DFT results

ωB97M-V/SMD//B3LYP-D4 predicts that transition state 2 of the aqueous-phase TaO(OH)₂-OTaO(OH)₂ + H₃PO₄ reaction (Ta–O scission, cluster model of Ta₂O₅) (4 further explicit waters, etchant at 1 mol/L, a path on which the metal first binds the new group; at this point: Ta-O forms) has a Ta-O Wiberg bond order (bond to the leaving group) of 0.86, an intrinsic atomic orbital (IAO) charge on the Ta center of 1.93 e, an IAO charge on the leaving O of -0.79 e and a Wiberg bond order of the Ta–O bond being formed of 0.08.
HSE gives K on Ga's site in GaAl3P4 [P-43m] (an ordered alloy) a (0/+) charge transition level above the VBM of 0.55 eV, a (0/+) charge transition level below the CBM of 1.75 eV, a (-/0) charge transition level above the VBM of 0.95 eV, a (-/0) charge transition level below the CBM of 1.36 eV, a (2-/-) charge transition level above the VBM of 1.34 eV and a (2-/-) charge transition level below the CBM of 0.96 eV.
PBEsol at r2SCAN's lattice gives a N–Si defect pair (NO–SiHf) in ordered Hf₀.₅Zr₀.₅O₂ [Pc, monoclinic] (polar orthorhombic phase, Hf and Zr in alternate (001) planes, charge +3, at a 3-fold site of O, C1 symmetry, local vibrational mode: the highest of 2) (remark: its lab check passed, but had no case like this) a harmonic vibrational frequency of 950 cm^-1.
HSE06 ΔSCF on r2SCAN+rVV10 geometries gives a C atom (in C9H17N2Zr; bonded to H, 2 C and Zr; one of 5 alike) of the adsorbed product of the step O-H* + ZrCp(NMe2)3 → O-Zr(C5H5)(NMe2)2* + HNMe2 on hydroxyl-covered monoclinic HfO₂(-111) with OH densities of 2.3 nm⁻² (terminal) and 2.3 nm⁻² (bridging) (surface coverage 0.76 nm⁻²) (remark: its lab check passed, but had no case like this; the product may have lower forms) a C 1s core-level binding energy (CLBE, from the surface's pre-adsorption vacuum level, aligned to one measured peak) of 289.74 eV.
r²SCAN predicts that LiTaO₃ [R3c, rhombohedral] (LiNbO₃-type, uniaxial tension along [10-11], other stress components relaxed) (remark: not checked against measurements; approximate; only a few wavevectors were tested) has a relative elongation ΔL/L0 at the first loss of stability of 9.9 %.
r2SCAN with semicore states gives an O atom (bonded to 4 Zn at 2.01 to 2.11 Å) in a-In-Zn-O (cation ratio In:Zn = 1:5) (no defects, quench #6) (remark: such values missed their lab check; a learned potential made the glass) a ¹⁷O quadrupolar coupling constant C_Q of 2.72 MHz.
r2SCAN+rVV10 predicts that the reaction O-H* + Ta(OMe)5 → O-Ta(OMe)4* + MeOH (first ligand exchange) on α-cristobalite SiO₂(101) with a single-silanol density of 4.9 nm⁻² (1.63 nm² supercell) has a highest occupied level of the slab relative to the vacuum level before the reaction of -8.31 eV, an E_LUMO − E_vac of the slab before reaction of -1.60 eV and a surface-normal dipole of the simulation cell at the TS minus that of the surface before reaction (positive outwards) of 0.63 e Å.
r²SCAN predicts that Ir interstitial migration in MoP [P-6m2, hexagonal] has a Bader charge on Ir at the saddle point of -0.52 e, an Ir magnetic moment at the saddle point of 0 μ_B, a defect relaxation volume in the saddle-point configuration of 24.2 Å3, a d_min(Ir-Mo) at the TS of 2.35 Å and a d_min(Ir-P) at the TS of 2.36 Å.
r2SCAN with semicore states gives an O atom (bonded to 2 In and 2 Zn at 1.97 to 2.23 Å) in amorphous indium gallium zinc oxide with an atomic ratio of In:Ga:Zn = 2:1:3 (no defects, quench #6) (remark: such values missed their lab check; a learned potential made the glass) a ¹⁷O quadrupolar coupling constant C_Q of -1.85 MHz.
r²SCAN predicts that Cl bound to the Ti vacancy in TiB₂ [P6/mmm, hexagonal] (Cl coordination: 6 B + 2 Ti) has a Cl Bader charge of -0.60 e and a Cl Bader volume of 13.3 Å3.
ωB97M-V/SMD//B3LYP-D4 gives the transition state in the aqueous cleavage of the Si-N bond of Si(CH3)3-NHSiH3 (a cluster model of SiCN) by HO2⁻ (keeping its O-O bond) (3 further explicit waters, etchant at 1 mol/L, direct path with no adduct; at this point: Si-O forms, Si-N breaks and H transfer) a Si-N Wiberg bond order (bond to the leaving group) of 0.42, an intrinsic atomic orbital (IAO) charge on the Si center of 1.46 e, an IAO charge on the leaving N of -1.05 e and a Wiberg bond order of the Si–O bond being formed of 0.42.
r²SCAN gives a Ti-on-Al substitution (TiAl) in rhombohedral LaAlO₃ (q = +1) a 6-atom average of the O net atomic charge (Bader) at 1.9 Å from the defect center of -1.41 e, a 8-atom average of the La net atomic charge (Bader) at 3.3 Å from the defect center of 2.15 e and a 2-atom average of the Al net atomic charge (Bader) at 3.8 Å from the defect center of 2.52 e.
r2SCAN+rVV10 predicts that the etch step (*N)2(*NH)SiF + HF(g) + H2O(g) → (*N)(*NH)SiF2 + *NH + H2O(g) (HF breaking the Si-N back bond (to *N), with H2O as the proton's relay) on β-Si3N4(0001) with 6.0 NH2 and 6.0 NH per nm² (1.50 nm² cell) (remark: the saddle covers only a later part of the step) has a ZPE correction to the activation energy from the adsorbed state of 0.04 eV and a ZPE correction to the transition-state energy (vs. separated reactants) of 0.20 eV.
B3LYP-D4/C-PCM gives TS2 for HF₂⁻-mediated Si–C bond cleavage of Si(OH)₃–CH₃ in water, a cluster model of a low-k organosilicate (2 further explicit waters, etchant at 1 mol/L, associative path; at this point: Si-C breaks and H transfer) a r(Si–C_leaving) of 2.245 Å and an imaginary frequency (absolute value) of 1075 cm^-1.
DD-PBE0 gives a-InGaZnO (In:Ga:Zn = 3:1:1) with one O atom replaced by F (at an O site with original Zn–O bonds of 2.00 and 2.06 Å and In–O bonds of 2.12 and 2.21 Å) (remark: a learned potential made the glass; not checked against measurements; one site in one model) a Fermi level, counted upwards from the conduction band minimum, at which the ion takes two electrons and parts into a neutral O vacancy and a distant ion (charge +1) of 0.57 eV.
PBEsol on HSE06 geometries gives an Os-on-Al substitution (OsAl) in wurtzite AlN (charge +2, spin 1/2, about Cs symmetry, nucleus: Al with 4 N at 1.86 to 1.95 Å, 3.24 Å from the atom with the most spin, mean of 2 alike) (remark: the isotropic part lacks core polarization) an isotropic component of the aluminum-27 hyperfine interaction of 10.2 MHz and a b(²⁷Al) = (A∥ − A_iso)/2 of 1.38 MHz.
PBEsol ΔSCF on r2SCAN geometries gives a Sn–C defect pair (Sn_C–Cᵢ) in diamond (C) (charge -2, atom: Sn with 6 C at 1.91 to 2.46 Å, part of the defect) (remark: such values missed their lab check, which had only other elements; one k-point can split like atoms by about 0.3 eV) a Sn 3d core-level binding energy shift relative to substitutional Sn on the C site in charge state 0 of -2.45 eV.
r²SCAN gives a Si dangling bond (backed by two O and one Si) with added F near the interface of SiO2 on Si(001) (model 2) (at a depth of 0.9 Å in amorphous SiO₂ from interface 1) (remark: one site in one model; the defect moves or rebonds away from this site; the site was built around H, so may be tight; a lower structure may be missing; not checked against measurements) a fluorine binding energy at εF = ε_VBM(Si), taking interstitial F at a depth of 7.2 Å in Si as the reference (positive when binding is favourable) of 1.98 eV, a binding energy EB (reference: F interstitial 7.2 Å into the Si, EF = (EC + EV)/2 in Si, positive means bound) of 2.73 eV and a binding energy with respect to the fluorine interstitial 7.2 Å deep in the silicon (positive when bound) for a Fermi level at the silicon conduction band edge of 3.00 eV.
r2SCAN on r2SCAN+rVV10 geometries gives a surface Ga atom (bonded to 5 O; 4.4 Å below the adsorbate-free surface's top heavy atom) beside intact adsorbed Pt(MeCp)Me3 on amorphous InGaZnO₄ bearing 6.9 OH groups per square nanometer (surface coverage 0.86 nm⁻²) (remark: one small patch, and a learned potential made the glass; the surface is metastable, as it has a lower form; partly dissociated, with a bond stretched by over 18%; a bond of the surface opens) a Bader charge on Ga in the ground state of 1.92 e and a net Bader charge of the core-ionized gallium atom, core-hole charge included of 2.30 e.
TASK predicts that V_O–N complex near the a-SiO₂/a-InGaZnO₄ interface (at a depth of 2.2 Å in amorphous InGaZnO₄ from interface 1) (remark: one site in one model; the glass itself may hold the carrier; the passivant doesn't stay bonded at the defect; includes a wider rearrangement of the stack; an unsure charge correction; the same calculation in HSE06 missed its lab check) has an E(+5/+2) − EV, with EV of amorphous InGaZnO₄ of 0.69 eV.
RPBE ΔSCF on r2SCAN+rVV10 geometries predicts that a surface Co atom (bonded to H and 9 Co, and to C of the adsorbate; level with the adsorbate-free surface's top heavy atom) beside intact adsorbed CoCp2 on clean Co(0001) (surface coverage 1.19 nm⁻²) (remark: its lab check passed, but had no case like this; partly dissociated, with a bond stretched by over 18%; its calibration, in a metal, may not carry over; at best metastable, as a reacted form is lower; about the mean of a spin-split line) has a Co 2p3/2 BE (vs. EF, one-point calibration to experiment) of 778.17 eV.
harmonic transition-state theory on RPBE//rev-vdW-DF2 predicts that CNH₂(ads) → CNH(ads) + H(ads) on Al-terminated NiAl(100) has a log10 k_fwd (s⁻¹) at 200 °C of 4.1, a log10 k_fwd (s⁻¹) at 300 °C of 5.7, a log10 k_fwd (s⁻¹) at 400 °C of 6.8 and a log10 of the reverse rate coefficient in s⁻¹ per surface site at 300 °C, for unit coverages of the reacting species of -3.3.
LC-ωPBE-D3(BJ)/SMD//B3LYP-D4 gives the aqueous cleavage of the Si-C bond of Si(OH)2-CH2 in the ring Si(OH)2CH2(SiH2CH2)2 (a cluster model of SiC or SiCO) by HF2⁻ (3 added explicit waters, c(etchant) = 1 mol/L, along the associative path) (remark: this method missed its lab check) a G_rel of the reactant complex (RC) at 25 °C, with the infinitely separated reactants set to zero of 21.1 kJ/mol, a Gibbs free energy change at 25 °C from the separated reactants to transition state 1 (Si-F bond-forming step) of 85.3 kJ/mol, a Gibbs free energy change for forming the intermediate adduct from the separated reactants at 25 °C of 61.7 kJ/mol, a ΔG‡ of TS2 for Si–C cleavage with 3 H transfers at 25 °C, measured from the separated reactants of 173.8 kJ/mol and a G_rel of the product complex (25 °C, reference: infinitely separated reactants) of -63.5 kJ/mol.
r²SCAN predicts that an O self-interstitial (Oᵢ) in rutile SnO₂ [P4₂/mnm, tetragonal] (μ_tot(q = +1) = 1 μB, μ_tot(q = 0) = 0 μB) (remark: one charge would lose its carrier to a band; such barriers missed their lab check, and real ones can be far lower) has a ΔEb for electron capture, q = +1 (classical, from potential energy curves along the configuration coordinate) of 0.02 eV.